Calculated properties

SiO2(101) (α-cristobalite, 4.9 single silanols/nm²), band of the bend of OH bonded to Si (mixed with the motion of the slab's own bonds; the 3rd highest in wavenumber of 3 such; one mode per cell) at the reacting site after the step O-H* + HfCp(NMe2)3 → O-Hf(C5H5)(NMe2)2* + HNMe2, supercell cross-section 1.6 nm² by r²SCAN+rVV10 (remark: such values missed their lab check in r2SCAN+rVV10; the product may have lower forms) -> harmonic frequency ω 986 cm^-1